DFT results

crystal  space group  functional  result  experiment
triclinic BiAuBr$_6$  P$\bar{1}$, #2  r²SCAN+rVV10  calculated lowest direct bandgap 1.46 eV; calculated band gap with SOC 1.30 eV  -
tetragonal CdTe  P4$_2$/mnm, #136  r²SCAN+rVV10  calculated lowest direct bandgap 1.31 eV; calculated band gap with SOC 1.05 eV  CdTe (F-43m): band gap 1.4 eV (298 K, direct); CdTe (phase not stated): band gap 1.5 eV (bulk crystal)
triclinic C$_{10}$H$_{16}$CdN$_2$O$_4$S$_4$  P$\bar{1}$, #2  r²SCAN+rVV10  calculated lowest direct bandgap 4.55 eV  -
tetragonal TlY(AsO$_4$)$_2$  I$\bar{4}$m2, #119  HSE06  calculated lowest direct bandgap 3.32 eV; calculated band gap with SOC 3.32 eV; calculated minimum vertical band gap in the presence of SOC 3.34 eV  -